DFT results

formula & space group & system & method & remark & result \\
\hline
Pt$_5$ScP & P4/mmm & point defect $\mathrm{V_{P}}$ (q = 0), 28-site supercell, all Δμ = 0 relative to the elemental phases & HSE06 & doubtful: it includes the strain energy of another functional's geometry & defect formation energy 3.56 eV \\
In3Sb2 & P-3m1 & (10-10) surface, 17.0 Å film & vdW-DF-cx & doubtful: it includes the strain energy of another functional's geometry & surface energy 0.61 J/m² \\
Al$_4$PAs$_2$Sb & I$\bar{4}$2m & - & HSE06 & - & volume 23.7 Å³ per atom \\
VZn$_2$AcN$_4$ & I$\bar{4}$2m & - & PBEsol & - & hole mass (harmonic mean over directions) 0.667 m_e; shear modulus (Hill average) 51.52 GPa; Young's modulus (Hill average) 138.2 GPa; elastic constant C11 249.3 GPa; elastic constant C12 136.3 GPa \\
Nb$_2$ZrMgO$_8$ & P2 & point defect $\mathrm{V_{O}}$ (q = 0) (site 3 of 4), 48-site supercell, all Δμ = 0 relative to the elemental phases & PBEsol & - & defect formation energy 6.57 eV \\
Rh$_4$VMg$_3$ & P4/mmm & - & r2SCAN & - & lattice constant a 3.053 Å; lattice constant c 12.37 Å \\
Hg$_4$CdTe$_5$(100) surface & Imm2 & 9.2 Å thick layer & r2SCAN & doubtful: the cells may differ in a second way, such as a distortion that only some of them made, so their differences needn't come from the stated change & surface energy 0.17 J/m² \\
pyrochlore Ca$_2$Sb$_2$O$_7$ & - & point defect $\mathrm{V_{Ca}}$ (q = 0), 44-atom supercell & r2SCAN & - & mean outward shift of the defect site's first shell of neighbours 0.075 Å; largest shift of a host atom 0.138 Å \\
FeMn$_3$(100) surface & I4/mmm & 3.5 Å thick layer & HSE06 & doubtful: the cells may differ in a second way, such as a distortion that only some of them made, so their differences needn't come from the stated change & work function 3.57 eV \\
In$_5$PAs$_4$(100) surface & I4/mmm & 7.9 Å thick layer & WC & - & work function 4.71 eV \\
SnHf$_3$Se$_6$Te$_2$ & Cm & 2D sheet, 2-layer slab & r²SCAN+D3(BJ) & - & cleavage energy 0.32 J/m² \\
Ru2NiCuAl4 & I4mm & (100) surface, 4.0 Å film & HSE06 & - & work function 4.74 eV \\